Simulation summary

crystal, case, method, mean length of its Cl-Cu bonds to the surface (before the kick) [Å], Bader charge of the kicked Cl (before the kick) [e], mean Bader charge of the Cu bonded to it (before the kick) [e]
clean Cu(110) surface after addition of 16.7 Cl/nm², "recoil ejection of Cl from the surface, Cl atom 2.61 Å below the topmost atom, with 2 Cl-Cu bonds to the surface, recoil along the outward surface normal, 0.72 nm² cell, 0 K", DFT (r2SCAN), 2.17, -0.51, 0.62